Calculated properties

[RPBE on PBEsol geometries] Cu (Fm-3m), Sc on Cu's site at the 1/2⟨110⟩ 60° dislocation, Burgers vector 1/2⟨110⟩, line along ⟨110⟩, glide plane (111), one defect per 7.6 Å of line (remark: the same calculation in r2SCAN missed its lab check): defect–dislocation binding energy, positive for attraction = 0.40 eV
[LAK on r2SCAN geometries] non-crystalline In-Ga oxide of metal composition In:Ga = 1:1, O atom (bonded to 2 In and 1 Ga at 1.83 to 2.14 Å), defect-free quenched configuration #6 (remark: such values missed their lab check; a learned potential made the glass): ¹⁷O quadrupole coupling C_Q (eQV_zz/h) = 3.81 MHz